Computed values

Q: What does hybrid DFT (HSE06) give for a C substitutional on O next to a F substitutional on O in c-In2O3 (minimum-energy configuration at every charge state) (remark: not checked against measurements)?
A: The charge-state +1 relaxation volume, Fermi level pinned to the valence band edge is 7.5 Å3, the relaxation volume of the defect with charge +1, electron chemical potential at the CBM is 13.5 Å3, the biaxial strain coefficient of the defect formation energy ((001) plane, tensile positive), lowest value over all orientations, charge state +1, Fermi energy at the valence-band edge is -186 meV/%, the max. slope of formation energy vs. (001) biaxial tensile strain across orientational variants of the defect, q = +1, EF = VBM is 88 meV/%, the minimum ∂E_form/∂ε over orientations, uniaxial tension along [110] with lateral relaxation, charge state +1, Fermi level at Ev is -124 meV/% and the maximum strain derivative of the defect formation energy over orientations, uniaxial tension along [110], charge state +1, Fermi level at the VBM is 61 meV/%.